Simulation summary

| formula | space group | system | theory | remark | Pb 4f XPS chemical shift vs. Pb on the Si site (q = 0) [eV] | initial-state component of the Pb 4f XPS chemical shift, referenced to lead substituting for silicon in the 0 charge state [eV] | Pb 4f XPS shift due to final-state effects (referenced to lead substituting for silicon in the 0 charge state) [eV] |
|---|---|---|---|---|---|---|---|
| β-Si3N4 | P63/m | Pb on Si's site, charge -2, atom: Pb with 4 N at 2.23 to 2.59 Å, part of the defect | r²SCAN ΔSCF | such values missed their lab check, which had only other elements; the frozen core may make Pb's shifts too large | -2.06 | -2.15 | 0.09 |